r2SCAN-D4//ωB97X-D3(BJ) gives the reactant complex of the gas-phase abstraction Ru(CH3)Cp(CO)2 + H → Ru(CH2)Cp(CO)2 + H2 (doublet state) (remark: not checked against measurements) an enthalpy minus the summed enthalpies of the isolated reactants, all at 298 K of -0.7 kJ/mol.
r2SCAN on HSE06 geometries gives the Ti interstitial (Ti_i) in 4H-carborundum (P63mc) (4H polytype, charge 0, spin 1, about Cs symmetry, nucleus: C with 4 Si at 1.83 to 1.98 Å and 1 Ti at 2.13 Å, 2.13 Å from the atom with the most spin) (remark: the ground state is unsure; in a test radical the isotropic part was over 25% off the all-electron value) an A_iso(¹³C) of -0.15 MHz and an axial component b of the carbon-13 hyperfine tensor (A∥ = a + 2b) of -1.98 MHz.
r2SCAN+rVV10 gives single Ni atom on free-standing graphene with a six-atom vacancy (one ring removed) whose 6 edge atoms are substituted by N (adsorption geometry, 66-atom sheet under periodic boundary conditions) an electron work function at the surface on the atom's side of 4.07 eV.
r2SCAN meta-GGA gives a free-standing 0.63 nm thick (100) film of molybdenum (Im-3m) (slab of 4 atomic layers, ordered H adlayer (10.1 atoms/nm²) on the top surface, 300 K, transport along [011]) (remark: not checked against measurements) a ballistic conductance per unit width G/W of 8.39 G₀/nm, a Sharvin conductance per unit area of 1.03 ×10¹⁵ S/m², a ballistic conductance per unit area relative to bulk of 0.895 and a conductivity normalised by its bulk value at the same constant τ of 0.485.
LAK on r2SCAN geometries predicts that an In atom (bonded to 4 O and 1 H; to 5 O without the defect; 1.82 Å from the defect) at interstitial H (charge -1; as H on metal; nearest metals Zn at 1.6 Å, In at 1.8 Å, In at 3.0 Å, Ga at 3.2 Å and In at 3.2 Å) in amorphous In-Ga-Zn oxide (In:Ga:Zn = 4:1:1) (remark: such values missed their lab check, which had only other elements; a learned potential made the glass; usually not the lowest form at this charge) has a ¹¹⁵In quadrupole coupling C_Q (eQV_zz/h) of -346 MHz.
r2SCAN+rVV10 with PBEsol's Born charges and ε∞ gives rutile-structured TiO2 with Al-for-Ti and F-for-O substitutions (1 and 1, respectively, per 8-f.u. supercell) ((110) film, +2% biaxial misfit strain, most stable of the configurations tested, P1 phase, ideal rutile frame with a ≤ b, mechanically clamped single domain at 0 K) (remark: this method missed its lab check; the cell is polar, so this may be a frozen ferroelectric's response; undoped rutile TiO2 comes out much too soft) an effective dielectric constant perpendicular to the film plane over a ±1 MV/cm field range of 76.3, an out-of-plane polarization change ΔP⊥ under a field of 1 MV/cm applied in the stiffer sense of 5.58 μC/cm2 and an out-of-plane Wst at 1 MV/cm (stiffer field polarity) of 2.67 J/cm³.
DD-r2SCAN gives the Mo interstitial (Mo_i) in hexagonal gallium mononitride (spin state with total moment 0 μB for defect charge +4 and 1 μB for defect charge +3, metastable form of the defect at charge +3) (remark: a lower electronic state was found; from an extrapolated curve; such barriers missed their lab check, and real ones can be far lower) an electron capture barrier Eb (classical, CCD, initial charge state q = +4) of 0.68 eV.
transition-state theory on optB88-vdW//r2SCAN+rVV10 predicts that bis(ethylbenzene)molybdenum adsorbed on a full inhibitor layer of acetic acid (bound by AcOH + NH2* → C2H3O2* + NH3; 4.3 per nm²), less one molecule per cell, on amorphous Si3N4 surface with 4.3 NH2 nm⁻² and 4.3 NH nm⁻² (1.16 nm² surface unit cell, gas-phase pressure of 10 Pa) (remark: not checked against measurements; one patch of a glass that a learned potential made; the slab has a lower form; with estimated vibrations) has a log10(equilibrium coverage) of the molecularly adsorbed species at 250 °C, as a fraction of sites and with reactions neglected of -2.5.